## α-quartz SiO2, Ga-N pair (Ga_Si–N_O), charge +1, spin 1/2, about C1 symmetry, nucleus: O with 1 N at 1.33 Å and 1 Si at 1.73 Å, 1.33 Å from the atom with the most spin
HSE06 results
isotropic ¹⁷O hyperfine coupling a: -32.7 MHz
axial ¹⁷O hyperfine coupling b (A∥ = a + 2b): -49.5 MHz
quadrupole coupling eQVzz/h of ¹⁷O: -13.1 MHz
field-gradient asymmetry η: 0.43
net spin on the atom (in its Voronoi cell): 0.268 electrons
net s spin on the atom (in its PAW sphere): 0.005 electrons

## ordered Hf0.5Zr0.5O2 [Pc, No. 7], H-O pair (H_i–O_i), polar orthorhombic phase, Hf and Zr in alternate (001) planes, charge 0, spin 1/2, about C1 symmetry, nucleus: O with 1 O at 2.05 Å, 2 Zr at 2.10 to 2.16 Å and 1 Hf at 2.20 Å, 2.05 Å from the atom with the most spin
PBEsol on HSE06 geometries results
remark: this charge is never the stable one
isotropic ¹⁷O hyperfine coupling a: -43.3 MHz
axial ¹⁷O hyperfine coupling b (A∥ = a + 2b): -62.8 MHz
quadrupole coupling eQVzz/h of ¹⁷O: -5.14 MHz
net spin on the atom (in its Voronoi cell): 0.398 electrons